{"compound": "TiNi₂AuZn₂", "space_group": "#99", "system": "(110)-oriented surface, 6.3 Å film", "method": "revPBE", "surface energy γ [J m-2]": 1.6}
{"compound": "Ag₃PS₄", "space_group": "#31", "system": "(100)-oriented surface, 7.5 Å film", "method": "DFT-PBEsol", "surface energy γ [J m-2]": 0.3}
{"compound": "BAlN₂", "space_group": "#156", "system": "(11-20)-oriented surface, 7.1 Å film", "method": "DFT-PBEsol", "surface energy γ [J m-2]": 1.1}
{"compound": "ZrWC₂", "space_group": "#187", "system": "(11-20)-oriented surface, 4.6 Å film", "method": "PET-OMAD-S (machine-learned potential)", "surface energy γ [J m-2]": 2.7}
{"compound": "Ta₂CSe", "space_group": "#44", "system": "(010)-oriented surface, 9.7 Å film", "method": "DFT (r2SCAN)", "remark": "doubtful: it includes the strain energy of another functional's geometry", "surface energy γ [J m-2]": 2.2}
{"compound": "Cu", "space_group": "Fm-3m", "system": "(001) surface, 5.4 Å film", "method": "DFT (r2SCAN)", "remark": "doubtful: it includes the strain energy of another functional's geometry", "surface energy γ [J m-2]": 1.7, "lab value": "Cu (Fm-3m): mean surface energy 1.6 J/m² (just below melting point, approximate)"}
{"compound": "Mo₂Ga₅", "space_group": "#127", "system": "(100)-oriented surface, 13.7 Å film", "method": "DFT (LDA)", "remark": "doubtful: it includes the strain energy of another functional's geometry", "surface energy γ [J m-2]": 1.8}
{"compound": "ordered WGe₀.₅Si₀.₅", "space_group": "#187", "system": "(11-20)-oriented surface, 9.4 Å film", "method": "PET-OMat-S (machine-learned potential)", "surface energy γ [J m-2]": 1.9}
{"compound": "Pb₂SnCd₂S₅", "space_group": "#160", "system": "(11-20)-oriented surface, 4.0 Å film", "method": "DFT (LDA)", "remark": "doubtful: it includes the strain energy of another functional's geometry", "surface energy γ [J m-2]": 0.3}
{"compound": "TaTi", "space_group": "#221", "system": "(110)-oriented surface, 9.3 Å film", "method": "DFT-PBE", "surface energy γ [J m-2]": 1.9}
{"compound": "TiNiSi", "space_group": "#216", "system": "(110)-oriented surface, 3.9 Å film", "method": "DFT (r2SCAN)", "remark": "doubtful: it includes the strain energy of another functional's geometry", "surface energy γ [J m-2]": 2.4}
{"compound": "Bi₂O₂Se", "space_group": "#139", "system": "(101)-oriented surface, 7.5 Å film", "method": "PBE+D4", "surface energy γ [J m-2]": 0.7}